Relaxed structures from a DFT study of Co substituting for Ti at the coincidence interface of C54 TiSi2(001) with Ta-terminated WC-type TaN(0001)

They can include metastable forms and reference structures, such as a clean host or a free molecule. Learned potentials proposed many of the starting structures, and made any amorphous part.

A periodic cell (CoN57Si84Ta76Ti41, net moment 2.5 μB), relaxed in r2SCAN with the first 59 atoms held:
259
Lattice="11.873 4.1324 0 2.3153 12.3972 0 0.4343 0.3208 24.1686" pbc="T T T"
Si 9.677 5.184 0.043
Si 1.862 6.778 0.019
Si 11.534 9.243 0.044
Si 6.886 9.517 0.03
Si 9.254 13.651 0
Si 4.654 2.365 0.056
Si 4.646 5.151 0.074
Si 6.914 6.719 0.055
Si 11.966 6.687 0.053
Ti 7.105 4.066 0.214
Ti 4.449 7.797 0.209
Si 2.211 9.549 0.192
Ti 6.93 12.13 0.25
Si 11.642 14.684 0.176
Ti 2.358 3.856 0.275
Ti 9.185 8.05 0.252
Ti 11.47 12.011 0.262
Ti 2.332 12.211 0.251
Si 2.337 1.17 0.476
Si 9.191 10.695 0.472
N 4.454 2.196 20.539
N 1.575 2.393 20.547
N 8.96 4.377 20.502
N 6.085 4.59 20.497
N 3.201 4.788 20.518
N 10.556 6.762 20.51
N 7.686 6.989 20.485
N 4.837 7.207 20.481
N 1.982 7.398 20.511
N 12.201 9.172 20.499
N 9.325 9.377 20.541
N 6.466 9.595 20.469
N 3.54 9.807 20.475
N 8.063 11.978 20.526
N 5.159 12.203 20.525
N 12.563 14.166 20.527
N 9.671 14.342 20.477
N 14.159 16.542 20.509
N 10.945 11.767 20.552
Ta 7.452 3.585 21.884
Ta 4.952 8.907 21.865
Ta 6.556 11.261 21.943
Ta 8.157 13.649 21.947
Ta 4.6 3.892 22.011
Ta 1.677 4.059 21.974
Ta 11.893 5.793 21.985
Ta 8.993 6.063 21.969
Ta 6.201 6.26 21.992
Ta 3.402 6.442 21.974
Ta 10.73 8.451 21.969
Ta 7.803 8.623 21.984
Ta 2.095 9.028 22.011
Ta 12.369 10.837 21.98
Ta 3.634 11.432 21.972
Ta 11.091 13.462 21.982
Ta 12.641 15.888 22.016
Ta 2.965 1.464 22.104
Ta 9.436 11.041 22.095
Si 5.025 10.939 24.163
Ti 3.357 5.925 2.23
Ti 8.181 5.933 2.21
Si 8.25 3.187 2.308
Si 5.748 4.524 2.293
Si 10.534 4.512 2.316
Si 0.972 4.554 2.296
Si 5.793 7.329 2.29
Si 10.567 7.304 2.278
Si 3.29 8.665 2.312
Ti 5.723 10.055 2.286
Si 12.859 11.482 2.327
Ti 8.131 14.202 2.314
Ti 1.025 1.824 2.402
Si 3.485 3.159 2.391
Si 8.052 8.702 2.36
Ti 10.512 10.034 2.398
Si 3.428 11.454 2.387
Si 8.1 11.476 2.424
Si 5.761 12.793 2.431
Si 10.432 12.802 2.41
Ti 12.865 14.196 2.38
Si 8.118 4.556 4.429
Si 3.418 7.304 4.446
Si 8.194 7.295 4.422
Si 5.705 8.649 4.426
Si 1.003 0.397 4.499
Ti 3.415 1.799 4.535
Si 1.072 3.223 4.51
Si 5.834 3.208 4.481
Si 3.355 4.552 4.466
Ti 5.767 5.923 4.45
Ti 10.547 5.914 4.462
Si 10.484 8.627 4.491
Ti 8.12 10.05 4.498
Ti 3.357 10.051 4.491
Ti 12.883 10.058 4.469
Si 5.765 11.414 4.481
Si 10.525 11.448 4.501
Si 8.088 12.834 4.509
Si 12.841 12.803 4.498
Ti 10.49 14.229 4.495
Si 12.897 15.591 4.503
Ti 6.948 7.977 6.546
Si 6.931 2.49 6.643
Ti 4.58 3.856 6.629
Ti 9.333 3.859 6.608
Si 2.237 5.244 6.645
Si 6.998 5.232 6.608
Si 4.524 6.568 6.605
Si 9.293 6.561 6.565
Ti 2.204 8.003 6.624
Ti 11.695 7.97 6.644
Si 4.587 9.335 6.559
Si 9.361 9.382 6.592
Si 11.675 10.732 6.607
Si 6.926 10.77 6.592
Ti 4.576 12.144 6.588
Ti 9.319 12.151 6.614
Si 6.984 13.537 6.64
Si 11.729 13.537 6.595
Si 2.14 2.468 6.651
Si 11.779 5.267 6.66
Si 2.145 10.777 6.674
Si 6.965 9.381 8.646
Si 4.738 10.662 8.603
Si 2.377 1.116 8.734
Si 6.895 6.622 8.692
Ti 9.354 7.944 8.679
Si 2.245 9.351 8.739
Si 9.276 10.726 8.686
Ti 11.711 12.138 8.717
Co 13.89 16.369 8.655
Si 4.586 2.47 8.808
Ti 7.024 3.864 8.85
Si 9.417 5.215 8.777
Si 4.637 5.266 8.77
Si 2.125 6.592 8.777
Si 11.672 6.64 8.812
Ti 4.565 7.986 8.761
Si 11.702 9.411 8.763
Ti 6.975 12.134 8.788
Si 9.399 13.522 8.781
Si 11.69 14.859 8.751
Ti 2.18 3.847 8.871
Si 3.388 11.484 10.412
Si 8.036 8.612 10.6
Ti 1.169 1.763 10.809
Ti 8.052 5.949 10.796
Ti 10.308 9.934 10.821
Ti 5.73 10.054 10.802
Ti 13.024 14.271 10.819
Ti 3.328 5.743 10.866
Si 12.949 11.63 10.907
Si 10.465 12.602 10.902
Ti 8.249 14.379 10.871
Si 3.442 3.087 11.01
Si 8.496 3.116 11.019
Si 5.765 4.636 11.014
Si 10.698 4.685 10.995
Si 10.33 7.196 11.033
Si 5.764 7.442 11.003
Si 5.724 12.656 11.015
Si 3.433 8.564 11.071
Si 12.592 8.865 11.068
Si 8.067 11.531 11.072
Ta 7.819 8.657 13.138
Ta 3.64 11.476 13.067
Ta 2.976 1.497 13.229
Ta 4.586 3.868 13.245
Ta 6.181 6.228 13.239
Ta 12.343 10.771 13.237
Ta 11.022 13.501 13.222
Ta 12.596 15.804 13.236
Ta 7.381 3.679 13.262
Ta 1.784 4.046 13.277
Ta 11.939 5.803 13.271
Ta 9.111 6.072 13.27
Ta 10.754 8.443 13.263
Ta 4.932 8.866 13.276
Ta 2.017 9.037 13.262
Ta 9.475 11.076 13.259
Ta 6.527 11.259 13.283
Ta 3.321 6.508 13.372
Ta 8.145 13.593 13.358
N 4.466 2.196 14.745
N 1.583 2.394 14.729
N 8.943 4.372 14.719
N 6.066 4.596 14.746
N 10.585 6.782 14.743
N 7.706 6.99 14.689
N 12.238 9.138 14.737
N 9.329 9.38 14.686
N 6.443 9.59 14.7
N 3.541 9.818 14.692
N 10.946 11.774 14.716
N 5.145 12.202 14.69
N 12.544 14.154 14.719
N 9.657 14.382 14.734
N 14.147 16.531 14.678
N 3.217 4.81 14.763
N 4.84 7.2 14.755
N 1.921 7.414 14.764
N 8.052 11.953 14.761
Ta 7.825 8.65 16.137
Ta 3.663 11.474 16.126
Ta 2.963 1.462 16.168
Ta 7.465 3.645 16.163
Ta 4.582 3.857 16.181
Ta 1.708 4.071 16.18
Ta 11.959 5.815 16.163
Ta 9.082 6.042 16.158
Ta 6.207 6.263 16.163
Ta 3.324 6.473 16.191
Ta 10.704 8.43 16.166
Ta 4.939 8.871 16.153
Ta 2.053 9.087 16.165
Ta 12.315 10.822 16.173
Ta 9.437 11.034 16.17
Ta 6.548 11.254 16.161
Ta 11.047 13.429 16.163
Ta 8.164 13.644 16.186
Ta 12.656 15.824 16.153
N 4.461 2.189 17.632
N 1.586 2.403 17.629
N 8.967 4.37 17.609
N 6.084 4.586 17.616
N 3.204 4.798 17.632
N 10.581 6.763 17.617
N 7.705 6.986 17.607
N 4.827 7.2 17.613
N 1.94 7.416 17.626
N 12.2 9.153 17.625
N 9.32 9.375 17.615
N 6.443 9.592 17.601
N 3.553 9.815 17.6
N 10.935 11.762 17.623
N 8.055 11.975 17.624
N 5.162 12.201 17.612
N 12.548 14.158 17.615
N 9.668 14.369 17.619
N 14.159 16.546 17.606
Ta 4.941 8.869 19.041
Ta 2.963 1.465 19.096
Ta 7.467 3.64 19.055
Ta 4.583 3.855 19.081
Ta 1.703 4.073 19.083
Ta 11.955 5.817 19.075
Ta 9.081 6.038 19.063
Ta 6.202 6.254 19.058
Ta 3.327 6.466 19.074
Ta 10.698 8.433 19.074
Ta 7.825 8.655 19.056
Ta 2.058 9.083 19.069
Ta 12.32 10.821 19.079
Ta 9.442 11.038 19.093
Ta 6.554 11.26 19.063
Ta 3.668 11.477 19.057
Ta 11.054 13.425 19.073
Ta 8.167 13.642 19.074
Ta 12.662 15.822 19.069

A slab (CoN57Si84Ta76Ti41, net moment 1.1 μB), relaxed in r2SCAN with the first 59 atoms held:
259
Lattice="11.873 4.1324 0 2.3153 12.3972 0 0 0 34.83" pbc="T T F"
N 11.844 4.145 13.745
N 8.96 4.377 13.738
N 6.085 4.59 13.733
N 10.556 6.762 13.746
N 7.686 6.989 13.722
N 4.837 7.207 13.717
N 1.982 7.398 13.747
N 12.201 9.172 13.735
N 6.466 9.595 13.705
N 3.54 9.807 13.711
N 9.671 14.342 13.713
N 4.454 2.196 13.775
N 1.575 2.393 13.783
N 3.201 4.788 13.755
N 9.325 9.377 13.777
N 10.945 11.767 13.788
N 8.063 11.978 13.762
N 5.159 12.203 13.761
N 12.563 14.166 13.763
Ta 7.452 3.585 15.12
Ta 4.952 8.907 15.101
Ta 4.6 3.892 15.247
Ta 1.677 4.059 15.21
Ta 11.893 5.793 15.221
Ta 8.993 6.063 15.205
Ta 6.201 6.26 15.228
Ta 3.402 6.442 15.21
Ta 10.73 8.451 15.205
Ta 7.803 8.623 15.22
Ta 2.095 9.028 15.248
Ta 12.369 10.837 15.216
Ta 6.556 11.261 15.179
Ta 3.634 11.432 15.209
Ta 11.091 13.462 15.218
Ta 8.157 13.649 15.183
Ta 2.965 1.464 15.34
Ta 9.436 11.041 15.331
Ta 12.641 15.888 15.252
Si 10.111 5.504 17.448
Si 2.297 7.098 17.423
Si 11.968 9.564 17.449
Si 7.32 9.838 17.435
Si 5.025 10.939 17.399
Si 9.688 13.972 17.405
Si 5.088 2.686 17.46
Si 5.08 5.472 17.479
Si 7.348 7.04 17.46
Si 12.4 7.008 17.458
Ti 7.539 4.386 17.619
Ti 4.884 8.118 17.614
Si 2.646 9.87 17.597
Si 12.076 15.005 17.581
Ti 2.792 4.176 17.679
Ti 9.619 8.371 17.657
Ti 11.904 12.332 17.666
Ti 2.766 12.532 17.655
Ti 7.364 12.45 17.655
Si 2.771 1.491 17.88
Si 9.625 11.016 17.877
Ta 2.973 1.469 6.51
Ta 7.47 3.642 6.503
Ta 4.588 3.86 6.506
Ta 1.707 4.078 6.509
Ta 11.966 5.819 6.509
Ta 9.086 6.036 6.503
Ta 6.204 6.253 6.5
Ta 3.323 6.47 6.504
Ta 10.701 8.429 6.508
Ta 7.821 8.647 6.503
Ta 4.939 8.864 6.5
Ta 2.058 9.081 6.504
Ta 12.316 10.82 6.508
Ta 9.436 11.039 6.509
Ta 6.555 11.258 6.505
Ta 3.674 11.475 6.505
Ta 11.05 13.43 6.507
Ta 8.169 13.648 6.508
Ta 12.666 15.823 6.505
N 4.471 2.192 7.983
N 1.591 2.411 7.985
N 11.849 4.152 7.981
N 8.969 4.368 7.977
N 6.086 4.585 7.976
N 3.206 4.802 7.981
N 10.585 6.762 7.981
N 7.704 6.979 7.975
N 4.822 7.195 7.973
N 1.941 7.413 7.979
N 12.2 9.153 7.983
N 9.32 9.373 7.98
N 6.439 9.59 7.975
N 3.556 9.807 7.976
N 10.934 11.763 7.983
N 8.055 11.981 7.981
N 5.172 12.2 7.981
N 12.549 14.155 7.979
N 9.668 14.371 7.98
Ta 2.971 1.469 9.411
Ta 7.468 3.642 9.397
Ta 4.586 3.858 9.404
Ta 1.707 4.077 9.408
Ta 11.964 5.819 9.407
Ta 9.084 6.036 9.399
Ta 6.204 6.253 9.394
Ta 3.322 6.469 9.399
Ta 10.7 8.429 9.405
Ta 7.821 8.647 9.398
Ta 4.939 8.864 9.391
Ta 2.058 9.08 9.4
Ta 12.316 10.82 9.406
Ta 9.436 11.039 9.409
Ta 6.554 11.258 9.401
Ta 3.672 11.475 9.401
Ta 11.05 13.429 9.404
Ta 8.168 13.647 9.404
Ta 12.665 15.823 9.402
N 4.823 7.195 10.845
N 6.442 9.592 10.846
N 3.554 9.808 10.849
N 4.466 2.191 10.867
N 1.59 2.409 10.869
N 11.846 4.152 10.86
N 8.968 4.368 10.852
N 6.084 4.584 10.852
N 3.205 4.799 10.859
N 10.582 6.762 10.859
N 7.703 6.98 10.851
N 1.944 7.412 10.858
N 12.2 9.154 10.862
N 9.322 9.376 10.861
N 10.935 11.761 10.864
N 8.057 11.98 10.861
N 5.171 12.204 10.863
N 12.551 14.155 10.859
N 9.668 14.368 10.854
Ta 2.965 1.468 12.334
Ta 7.467 3.639 12.29
Ta 4.583 3.855 12.313
Ta 1.704 4.075 12.317
Ta 11.957 5.819 12.316
Ta 9.081 6.037 12.303
Ta 6.2 6.252 12.294
Ta 3.327 6.465 12.303
Ta 10.699 8.433 12.312
Ta 7.825 8.654 12.299
Ta 4.942 8.866 12.28
Ta 2.059 9.081 12.307
Ta 12.321 10.821 12.314
Ta 9.443 11.039 12.332
Ta 6.557 11.261 12.303
Ta 3.67 11.477 12.304
Ta 11.054 13.424 12.311
Ta 8.168 13.643 12.307
Ta 12.662 15.821 12.311
Ti 3.79 6.246 19.622
Ti 8.614 6.253 19.619
Si 8.688 3.514 19.712
Si 6.183 4.844 19.69
Si 10.97 4.841 19.725
Si 1.402 4.874 19.7
Si 6.226 7.65 19.688
Si 11.002 7.625 19.685
Si 3.726 8.986 19.703
Ti 6.154 10.378 19.686
Si 13.291 11.801 19.728
Ti 8.566 14.523 19.714
Ti 1.462 2.149 19.805
Si 3.921 3.483 19.783
Si 8.488 9.023 19.768
Ti 10.941 10.354 19.802
Si 3.854 11.785 19.788
Si 8.53 11.795 19.827
Si 6.199 13.115 19.828
Si 10.867 13.123 19.81
Ti 13.302 14.52 19.779
Si 8.55 4.876 21.843
Ti 6.208 6.244 21.836
Si 3.844 7.623 21.826
Si 8.624 7.622 21.835
Si 6.137 8.971 21.821
Si 1.44 0.729 21.897
Ti 3.844 2.131 21.917
Si 1.506 3.547 21.915
Si 6.275 3.532 21.872
Si 3.784 4.877 21.853
Ti 1.438 6.249 21.873
Ti 10.971 6.251 21.875
Si 10.905 8.952 21.904
Ti 3.782 10.366 21.869
Ti 8.557 10.368 21.904
Si 6.187 11.741 21.875
Si 10.949 11.774 21.902
Si 13.266 13.124 21.886
Si 8.52 13.154 21.905
Ti 10.917 14.546 21.893
Si 13.317 15.914 21.896
Si 4.969 6.903 23.941
Si 5.034 9.691 23.939
Si 0.312 1.434 24.028
Si 7.374 2.81 24.046
Ti 5.018 4.188 24.003
Ti 9.774 4.2 24.011
Si 2.662 5.564 24.039
Si 7.432 5.578 24.01
Si 9.725 6.939 24.009
Ti 2.629 8.306 23.993
Ti 7.368 8.299 23.95
Ti 12.132 8.309 24.04
Si 9.791 9.694 24.04
Si 12.092 11.05 23.996
Si 2.579 11.073 24.025
Si 7.334 11.079 23.971
Ti 4.997 12.468 23.985
Ti 9.737 12.458 24.021
Si 12.145 13.847 23.99
Si 7.391 13.864 23.997
Si 2.6 2.798 24.052
Ti 4.965 8.302 26.045
Si 7.423 9.722 26.039
Si 4.936 11.03 26.043
Si 5.051 2.785 26.14
Si 4.997 5.6 26.118
Si 9.768 5.582 26.145
Si 7.307 6.979 26.132
Si 2.686 9.687 26.145
Ti 7.393 12.463 26.081
Ti 12.115 12.453 26.106
Si 12.129 15.187 26.138
Si 2.735 1.391 26.166
Ti 2.634 4.181 26.25
Ti 7.408 4.201 26.235
Si 2.557 6.948 26.16
Si 12.154 6.917 26.166
Ti 9.728 8.311 26.227
Si 12.098 9.723 26.154
Si 9.668 11.074 26.166
Ti 2.632 12.45 26.226
Si 9.802 13.826 26.18
Co 6.179 10.377 27.781
Ti 8.505 6.353 28.23
Ti 1.531 2.014 28.254
Si 8.774 3.318 28.284
Si 4.041 3.398 28.271
Si 6.003 4.991 28.253
Si 10.745 4.959 28.29
Si 1.258 5.051 28.292
Ti 3.818 6.395 28.265
Si 11.156 7.532 28.303
Si 6.156 7.913 28.326
Si 8.281 9.113 28.276
Si 4.06 9.158 28.316
Ti 10.804 10.386 28.279
Si 4.073 11.641 28.28
Si 8.291 11.594 28.345
Si 13.21 11.818 28.337
Si 11.046 13.089 28.349
Ti 8.537 14.372 28.28
Ti 13.432 14.526 28.26
Si 6.194 12.84 28.352

A slab (CoN57Si84Ta76Ti41, net moment 2.5 μB), relaxed in r2SCAN with the first 59 atoms held:
259
Lattice="11.873 4.1324 0 2.3153 12.3972 0 0 0 34.83" pbc="T T F"
N 11.844 4.145 13.745
N 8.96 4.377 13.738
N 6.085 4.59 13.733
N 10.556 6.762 13.746
N 7.686 6.989 13.722
N 4.837 7.207 13.717
N 1.982 7.398 13.747
N 12.201 9.172 13.735
N 6.466 9.595 13.705
N 3.54 9.807 13.711
N 9.671 14.342 13.713
N 4.454 2.196 13.775
N 1.575 2.393 13.783
N 3.201 4.788 13.755
N 9.325 9.377 13.777
N 10.945 11.767 13.788
N 8.063 11.978 13.762
N 5.159 12.203 13.761
N 12.563 14.166 13.763
Ta 7.452 3.585 15.12
Ta 4.952 8.907 15.101
Ta 4.6 3.892 15.247
Ta 1.677 4.059 15.21
Ta 11.893 5.793 15.221
Ta 8.993 6.063 15.205
Ta 6.201 6.26 15.228
Ta 3.402 6.442 15.21
Ta 10.73 8.451 15.205
Ta 7.803 8.623 15.22
Ta 2.095 9.028 15.248
Ta 12.369 10.837 15.216
Ta 6.556 11.261 15.179
Ta 3.634 11.432 15.209
Ta 11.091 13.462 15.218
Ta 8.157 13.649 15.183
Ta 2.965 1.464 15.34
Ta 9.436 11.041 15.331
Ta 12.641 15.888 15.252
Si 10.111 5.504 17.448
Si 2.297 7.098 17.423
Si 11.968 9.564 17.449
Si 7.32 9.838 17.435
Si 5.025 10.939 17.399
Si 9.688 13.972 17.405
Si 5.088 2.686 17.46
Si 5.08 5.472 17.479
Si 7.348 7.04 17.46
Si 12.4 7.008 17.458
Ti 7.539 4.386 17.619
Ti 4.884 8.118 17.614
Si 2.646 9.87 17.597
Si 12.076 15.005 17.581
Ti 2.792 4.176 17.679
Ti 9.619 8.371 17.657
Ti 11.904 12.332 17.666
Ti 2.766 12.532 17.655
Ti 7.364 12.45 17.655
Si 2.771 1.491 17.88
Si 9.625 11.016 17.877
Ta 2.973 1.469 6.51
Ta 7.47 3.642 6.503
Ta 4.588 3.86 6.507
Ta 1.707 4.078 6.51
Ta 11.966 5.819 6.509
Ta 9.086 6.036 6.504
Ta 6.204 6.253 6.5
Ta 3.323 6.47 6.504
Ta 10.701 8.429 6.508
Ta 7.821 8.647 6.503
Ta 4.939 8.864 6.5
Ta 2.058 9.081 6.504
Ta 12.316 10.82 6.508
Ta 9.436 11.039 6.509
Ta 6.555 11.258 6.505
Ta 3.674 11.475 6.505
Ta 11.05 13.43 6.507
Ta 8.169 13.648 6.508
Ta 12.666 15.823 6.505
N 4.471 2.192 7.983
N 1.591 2.411 7.985
N 11.849 4.152 7.981
N 8.969 4.368 7.977
N 6.087 4.585 7.976
N 3.206 4.802 7.981
N 10.585 6.762 7.981
N 7.704 6.979 7.975
N 4.822 7.195 7.973
N 1.942 7.413 7.979
N 12.2 9.153 7.983
N 9.321 9.373 7.98
N 6.439 9.59 7.975
N 3.556 9.807 7.976
N 10.935 11.763 7.983
N 8.055 11.981 7.981
N 5.172 12.2 7.981
N 12.549 14.155 7.979
N 9.668 14.371 7.98
Ta 2.971 1.469 9.411
Ta 7.468 3.642 9.397
Ta 4.586 3.859 9.404
Ta 1.707 4.077 9.408
Ta 11.964 5.819 9.407
Ta 9.084 6.036 9.399
Ta 6.204 6.253 9.394
Ta 3.322 6.469 9.399
Ta 10.7 8.429 9.405
Ta 7.821 8.647 9.398
Ta 4.939 8.864 9.391
Ta 2.058 9.08 9.4
Ta 12.316 10.82 9.406
Ta 9.436 11.039 9.409
Ta 6.554 11.258 9.401
Ta 3.672 11.475 9.401
Ta 11.05 13.429 9.404
Ta 8.168 13.647 9.404
Ta 12.665 15.823 9.402
N 4.823 7.195 10.845
N 6.442 9.592 10.846
N 3.554 9.808 10.849
N 4.466 2.191 10.867
N 1.59 2.409 10.869
N 11.846 4.152 10.86
N 8.968 4.368 10.852
N 6.084 4.584 10.852
N 3.205 4.799 10.859
N 10.582 6.762 10.859
N 7.703 6.98 10.851
N 1.944 7.412 10.858
N 12.2 9.154 10.862
N 9.322 9.376 10.861
N 10.935 11.761 10.864
N 8.057 11.98 10.861
N 5.171 12.204 10.863
N 12.551 14.155 10.859
N 9.668 14.368 10.854
Ta 2.965 1.468 12.334
Ta 7.467 3.639 12.291
Ta 4.583 3.855 12.313
Ta 1.704 4.075 12.317
Ta 11.957 5.819 12.316
Ta 9.082 6.037 12.303
Ta 6.2 6.252 12.294
Ta 3.327 6.465 12.303
Ta 10.699 8.433 12.312
Ta 7.825 8.654 12.299
Ta 4.942 8.866 12.28
Ta 2.059 9.081 12.307
Ta 12.321 10.821 12.314
Ta 9.443 11.039 12.332
Ta 6.557 11.261 12.303
Ta 3.67 11.477 12.304
Ta 11.054 13.424 12.311
Ta 8.168 13.643 12.307
Ta 12.662 15.821 12.311
Ti 3.79 6.243 19.623
Ti 8.615 6.26 19.619
Si 8.684 3.515 19.701
Si 6.183 4.85 19.692
Si 10.974 4.843 19.715
Si 1.401 4.87 19.699
Si 11.002 7.628 19.681
Si 6.23 7.652 19.7
Si 3.722 8.98 19.703
Ti 6.152 10.375 19.702
Si 13.29 11.794 19.72
Ti 8.565 14.521 19.715
Ti 1.462 2.145 19.805
Si 3.917 3.479 19.786
Si 8.486 9.024 19.778
Ti 10.941 10.352 19.801
Si 3.851 11.779 19.79
Si 8.529 11.789 19.834
Si 6.192 13.106 19.835
Si 10.864 13.118 19.802
Ti 13.298 14.516 19.763
Si 8.539 4.884 21.826
Si 3.859 7.616 21.831
Si 1.456 0.722 21.894
Ti 3.846 2.129 21.924
Si 1.505 3.545 21.911
Si 6.263 3.533 21.869
Si 3.784 4.876 21.858
Ti 1.439 6.247 21.865
Ti 6.198 6.248 21.853
Ti 10.96 6.255 21.858
Si 8.614 7.629 21.853
Si 6.134 8.966 21.863
Si 10.895 8.954 21.908
Ti 3.803 10.353 21.87
Ti 8.552 10.368 21.923
Si 6.2 11.74 21.907
Si 10.942 11.773 21.895
Si 13.276 13.121 21.854
Si 8.512 13.152 21.911
Ti 10.91 14.546 21.873
Si 13.312 15.91 21.854
Si 2.573 11.078 23.945
Si 12.139 13.819 23.946
Si 0.312 1.466 23.972
Si 7.371 2.807 24.024
Ti 5.02 4.195 24.006
Ti 9.786 4.207 23.958
Si 2.674 5.573 24.027
Si 7.431 5.565 23.998
Si 4.967 6.934 23.999
Si 9.723 6.926 24.023
Ti 2.612 8.292 23.96
Ti 7.378 8.305 24.004
Ti 12.136 8.316 24.038
Si 5.025 9.692 24.022
Si 7.328 11.048 24.015
Si 12.087 11.035 23.977
Ti 9.733 12.443 24.02
Ti 4.98 12.454 24.019
Si 7.386 13.847 24.016
Si 2.612 2.808 24.063
Si 9.787 9.691 24.061
Si 2.661 9.726 26.031
Si 12.051 15.173 26.031
Si 5.055 2.791 26.147
Si 9.848 5.521 26.14
Si 5.015 5.583 26.141
Si 7.385 6.916 26.14
Si 12.167 6.899 26.145
Si 2.554 6.982 26.142
Si 7.345 9.709 26.145
Si 12.099 9.731 26.145
Ti 7.356 12.448 26.124
Ti 12.08 12.44 26.062
Ti 2.634 12.458 26.061
Si 2.728 1.424 26.185
Ti 2.649 4.198 26.249
Ti 7.43 4.19 26.215
Ti 4.968 8.31 26.215
Ti 9.75 8.301 26.248
Si 4.911 11.069 26.158
Si 9.667 11.076 26.185
Si 9.803 13.826 26.16
Co 13.294 14.517 27.773
Ti 8.65 6.147 28.231
Ti 3.754 6.355 28.233
Ti 1.458 1.969 28.287
Si 4.023 3.319 28.29
Si 8.868 3.383 28.27
Si 10.994 4.574 28.334
Si 1.253 5.008 28.272
Si 5.998 4.962 28.287
Si 6.401 7.53 28.286
Si 11.168 7.54 28.272
Si 3.528 9.118 28.269
Si 8.373 9.173 28.287
Ti 6.041 10.371 28.27
Ti 10.933 10.531 28.286
Si 3.537 11.599 28.328
Si 13.277 12.055 28.336
Si 11.181 13.3 28.332
Ti 8.672 14.518 28.271
Si 8.438 11.808 28.356
Si 6.268 13.082 28.356
